Calculated properties

Rh(cyclo[CCHCHCHCH])(cod) adsorbed on Rh(100), cod: 1,5-cyclooctadiene / rev-vdW-DF2 (remark: an adsorbate's ring lies on the surface, and has nearly left its metal) / shortest adsorbate-surface Rh-Rh bond length 2.62 angstrom / d_min(C–Rh), adsorbate C to surface Rh 2.04 angstrom / d_min(H–Rh), adsorbate H to surface Rh 1.94 angstrom / largest Rh-C bond length inside the adsorbate 2.33 angstrom / largest C-C bond length inside the adsorbate 1.54 angstrom / d(C–H) in the adsorbate 1.17 angstrom